First-principles data

According to r2SCAN+rVV10 on r2SCAN geometries, cleavage fracture along a (111) sheet of He_i defects in cubic Ir in Fm-3m, no. 225 (1 He per 4 primitive in-plane unit cells (planar density 3.91 × 10¹⁴ cm⁻²), electrically neutral cell, fracture plane between layers initially 2.22 Å apart) (remark: not checked against measurements) has a segregation energy per He atom from the bulk to the relaxed fracture surface (negative for an embrittler) of -6.61 eV, a change in relaxed work of separation ΔW_sep/W_sep,0 relative to the pure crystal of -70.1 % and a relaxed W_sep (total for the two surfaces) of 1.761 J/m².